DFT results

| formula | system | functional | remark | molecular E_ads, negative for exothermic adsorption [eV] |
|---|---|---|---|---|
| OH-terminated amorphous SiO2 (4.1 OH nm⁻²) | MoOCl4 adsorbed on a full inhibitor layer of ethanol (bound by EtOH + OH* → C2H5O* + H2O; 3.4 per nm²), 1.45 nm² cell | r2SCAN+rVV10 | not checked against measurements; one patch of a glass that a learned potential made; the slab has a lower form | -0.65 |